Simulation summary

With r2SCAN, we obtain for a Σ7 twist (111) grain boundary in Rh with H in hole 1 and S in hole 3 and H for its roomy atom and P for its tight atom a grain boundary segregation energy per defect of -0.821 eV, a GB excess volume of 0.781 Å and a RA of 0.4082 fΩ m².

Calculations on a Σ17(530) grain boundary in Mo with B in hole 1 and B in hole 3 with PET-MAD (a learned potential) yield a grain boundary segregation energy per defect of -2.48 eV, a GB energy of -0.958 J/m2 and a GB excess volume of 0.425 Å.

With PET-MAD (a learned potential), we obtain for a Σ5(310) Mo GB with C_i at site 1 a grain boundary segregation energy per defect of -2.15 eV, a GB energy of -0.555 J/m2 and a GB excess volume of 0.377 Å.

Calculations on a Ru (10-13) grain boundary with C at interstitial site 1 and O at interstitial site 3 with PET-MAD (a learned potential) yield a grain boundary segregation energy per defect of -0.73 eV, a GB energy of -0.426 J/m2 and a GB excess volume of 0.578 Å.

Calculations on the Ru (10-11) GB with interstitial S (site 1, 2× supercell) with PET-MAD (a learned potential) yield a grain boundary segregation energy per defect of 0.0515 eV, a GB energy of 0.43 J/m2 and a GB excess volume of 0.518 Å.

Calculations on the Cu Σ9(114) GB with both interstitial O (site 1) and substitutional O (large-volume site) with PET-MAD (a learned potential, grain ang: 16, relaxed ang: 12) yield a grain boundary segregation energy per defect of -0.709 eV, a GB energy of -0.17 J/m2 and a GB excess volume of 0.567 Å.

With PET-MAD (a learned potential), we obtain for a Σ5(210) grain boundary in Cu, second form, with S in hole 2 a grain boundary segregation energy per defect of -0.662 eV, a GB energy of 0.687 J/m2 and a GB excess volume of 0.777 Å.

Calculations on a (10-11) grain boundary in Ru with O in hole 1 and its roomy atom taken out and its tight atom taken out with PET-MAD (a learned potential) yield a grain boundary segregation energy per defect of -1.88 eV, a GB energy of -0.965 J/m2 and a GB excess volume of 0.575 Å.

Calculations on the S-doped Mo Σ3(112) grain boundary (interstitial site 3) with PET-MAD (a learned potential) yield a grain boundary segregation energy per defect of -1.21 eV, a GB energy of -1.00 J/m2 and a GB excess volume of 1.05 Å.

Calculations on a Σ3(111) grain boundary in Mo, second form, with its roomy atom taken out with PET-MAD (a learned potential) yield a grain boundary segregation energy per defect of 0.135 eV, a GB energy of 3.45 J/m2 and a GB excess volume of 0.545 Å.

With PET-MAD (a learned potential), we obtain for a Σ3(112) grain boundary in Mo with S in hole 1 and O in hole 2 and O in hole 3, in a 4-fold cell a grain boundary segregation energy per defect of -0.764 eV and a GB excess volume of 0.602 Å.

With PET-MAD (a learned potential, grain ang: 16, relaxed ang: 12), we obtain for the P-doped W Σ3(112) grain boundary (interstitial site 1) a grain boundary segregation energy per defect of -1.14 eV and a GB excess volume of 0.991 Å.

With r²SCAN (VASP, on a learned potential's structure, coarse mesh), we obtain for a Σ3(112) grain boundary in Ir with S in hole 1 a grain boundary segregation energy per defect of -0.856 eV.

With PET-OMATPES (a learned potential), we obtain for a Σ5(210) grain boundary in Co with P at interstitial site 1 and H at interstitial site 3 a grain boundary segregation energy per defect of -1.07 eV, a GB energy of -0.991 J/m2 and a GB excess volume of 0.820 Å.

Calculations on a Σ3(111) grain boundary in Mo with C in hole 1 and O in hole 3 and O for its tight atom with PET-MAD (a learned potential) yield a grain boundary segregation energy per defect of -1.43 eV and a GB excess volume of 1.34 Å.

With PET-MAD (a learned potential), we obtain for a Σ11(113) grain boundary in Cu with C in hole 2 and C for its tight atom, in a 4-fold cell a grain boundary segregation energy per defect of 0.521 eV, a GB energy of 0.738 J/m2 and a GB excess volume of 0.597 Å.

With PET-MAD (a learned potential), we obtain for a (21-30) grain boundary in Ru with C for its roomy atom a grain boundary segregation energy per defect of 1.42 eV, a GB energy of 2.25 J/m2 and a GB excess volume of 0.727 Å.

Calculations on a Σ5(310) W GB with Cl_i at site 3 with PET-MAD (a learned potential) yield a grain boundary segregation energy per defect of -3.10 eV, a GB energy of -0.975 J/m2 and a GB excess volume of 1.43 Å.

Calculations on the Co Σ5(210) grain boundary with B at both interstitial site 1 and the loose substitutional site with PET-OMATPES (a learned potential) yield a grain boundary segregation energy per defect of -1.75 eV, a GB energy of -2.57 J/m2 and a GB excess volume of 0.860 Å.

Calculations on a (10-11) grain boundary in Ru with C in hole 1 and S for its tight atom with PET-MAD (a learned potential) yield a grain boundary segregation energy per defect of -0.233 eV, a GB energy of -0.169 J/m2 and a GB excess volume of 1.32 Å.

Calculations on a (10-15) grain boundary in Ru with its roomy atom taken out and its tight atom taken out with PET-MAD (a learned potential) yield a grain boundary segregation energy per defect of -1.43 eV, a GB energy of 2.43 J/m2 and a GB excess volume of 0.510 Å.

With PET-MAD (a learned potential), we obtain for a Σ5 twist (100) grain boundary in Cu with C in hole 1 and C in hole 2 and S for its roomy atom a grain boundary segregation energy per defect of -0.519 eV, a GB energy of 0.0390 J/m2 and a GB excess volume of 0.972 Å.

With r2SCAN, we obtain for the Ru (10-11) grain boundary with B at interstitial site 1 a grain boundary segregation energy per defect of -1.22 eV, a GB energy of -0.914 J/m2, a GB excess volume of 0.516 Å and a RA of 0.5561 fΩ m².

With r2SCAN, we obtain for the (100) twist grain boundary (Σ5) of cobalt decorated with B on the tightest substitutional site, N on the most spacious one and F in interstitial position 3 a grain boundary segregation energy per defect of -1.29 eV, a GB energy of -0.785 J/m2, a GB excess volume of 0.963 Å and a RA of 1.217 fΩ m².

Calculations on a Σ19(331) grain boundary in Rh with F for its roomy atom and F for its tight atom with PET-MAD (a learned potential) yield a grain boundary segregation energy per defect of -2.12 eV, a GB energy of -3.10 J/m2 and a GB excess volume of 1.64 Å.

With PET-MAD (a learned potential), we obtain for a Σ5(210) grain boundary in Cu with a vacancy at the tight site in a 3-fold supercell a grain boundary segregation energy per defect of -0.903 eV, a GB energy of 1.08 J/m2 and a GB excess volume of 0.280 Å.

Calculations on a Σ5(210) grain boundary in Rh with Si in hole 1 and P in hole 2 with PET-MAD (a learned potential) yield a grain boundary segregation energy per defect of -0.969 eV, a GB energy of -0.548 J/m2 and a GB excess volume of 1.66 Å.

Calculations on the B–N co-doped Σ13(510) boundary of tungsten (B in interstice 1, N in interstice 2) with PET-MAD (a learned potential) yield a grain boundary segregation energy per defect of -3.06 eV, a GB energy of -1.60 J/m2 and a GB excess volume of 0.514 Å.

With PET-MAD (a learned potential), we obtain for a Σ13(510) grain boundary in W with P in hole 1 and Si for its roomy atom a grain boundary segregation energy per defect of -1.81 eV and a GB excess volume of 1.15 Å.

With PET-OMATPES (a learned potential), we obtain for a Σ = 5 (210) cobalt grain boundary with phosphorus segregated to the tight substitutional site a grain boundary segregation energy per defect of -1.98 eV, a GB energy of -0.802 J/m2 and a GB excess volume of 0.741 Å.

With r2SCAN, we obtain for the W Σ3(111) GB, configuration 2, with a tight-site vacancy a grain boundary segregation energy per defect of -4.24 eV, a GB energy of 2.70 J/m2, a GB excess volume of 0.333 Å and a RA of 1.078 fΩ m².

With r²SCAN (our DFT code, relaxing), we obtain for a Σ5(310) Co GB with C_i at site 1 a grain boundary segregation energy per defect of -0.89 eV, a GB energy of 0.7 J/m2, a GB excess volume of 0.260 Å and a RA of 0.8735 fΩ m².